Calculated properties

* CH₂OH on O-precovered Rh(111) (11.9 O/nm²), supercell area of 1.01 nm²: rev-vdW-DF2 (remark: the layer rearranges into a higher form than its reference, and a lower one may exist) minimum adsorbate–surface C–Rh distance 2.18 Å, internal C-H bond length of the adsorbate 1.10 Å, internal C-O bond length of the adsorbate 1.36 Å, internal O-H bond length of the adsorbate 0.98 Å